Formula	Symmetry	System	Functional	Result
La2Ti2HfZrPt4	C222	same cell size and shape as La2Sc2HfZrPt4	AM05	density of states within about 0.2 eV of the Fermi level 0.808 states/eV per atom
In4GeS3	I4/mmm	pressure: 1 GPa	HSE	density of states within about 0.2 eV of the Fermi level 0.222 states/eV per atom
Mg5RhCu	P4/mmm	same cell size and shape as Mg5RhAg	HSE	density of states within about 0.2 eV of the Fermi level 0.338 states/eV per atom; shear modulus (Hill average) 23.79 GPa; Young's modulus (Hill average) 61.45 GPa; elastic constant C11 90.71 GPa; elastic constant C12 22.56 GPa; elastic constant C13 37.83 GPa
Co2AlSn2	P-3m1	(10-10) plane strained biaxially by +1%	MGGAC	density of states within about 0.2 eV of the Fermi level 0.332 states/eV per atom